First-principles data

r²SCAN predicts that trigonal Co₄Cr₂O₉(10-14) (P-3c1, no. 165) has a surface energy of 1.78 J/m².
r2SCAN+rVV10 gives monoclinic LiMg₂SbP(11-1) (Cm, no. 8) a surface energy of 0.66 J/m².
r²SCAN predicts that a (11-23) slab of rhombohedral MoO₃ (molybdic oxide) (R3, no. 146) has a surface energy of 0.48 J/m².
r2SCAN+rVV10 predicts that triclinic Sn₄SiTe₅(210) (P1, no. 1) has a surface energy of 0.34 J/m².
r²SCAN predicts that tetragonal NdCuSb₂(103) (P4/nmm, no. 129) has a surface energy of 0.79 J/m².
r²SCAN predicts that a (100) slab of triclinic Gd₂Ge₂O₇ (gadolinium pyrogermanate) (P1, no. 1) (remark: perhaps lowered by a distortion) has a surface energy of 1.03 J/m².
r²SCAN gives the (311) surface of La6Mg23Bi (Fm-3m) a surface energy of 0.91 J/m².
GGA-PBEsol predicts that tetragonal V₂Mo₃H(215) (I-4m2, no. 119) has a surface energy of 3.08 J/m².
GGA-PBEsol gives hexagonal YCuZn₄(20-21) (P-6m2, no. 187) a surface energy of 1.49 J/m².
r²SCAN predicts that monoclinic Bi₈TiF₆(111) (P2₁/m, no. 11) (remark: perhaps lowered by a distortion) has a surface energy of 0.12 J/m².
r²SCAN predicts that the (001) surface of NaCu5V2S8 (P-42m) (remark: may be polar) has a surface energy of 0.30 J/m².
r²SCAN predicts that tetragonal Zn₁₄Ta₁₃S₁₅(001) (P-4m2, no. 115) (remark: perhaps lowered by a distortion) has a surface energy of 0.67 J/m².
r2SCAN+rVV10 predicts that tetragonal HgZnGeS₄(112) (I-4, no. 82) has a surface energy of 0.63 J/m².
r²SCAN predicts that monoclinic YMg₅Al₉C₁₀(001) (Cm, no. 8) has a surface energy of 1.35 J/m².
r2SCAN+rVV10 predicts that monoclinic Rb₆PdGe₄Cl₂₄(110) (C2/m, no. 12) (remark: perhaps lowered by a distortion) has a surface energy of 0.17 J/m².
r2SCAN+rVV10 predicts that trigonal ZrNb₅(0001) (P-3m1, no. 164) has a surface energy of 2.43 J/m².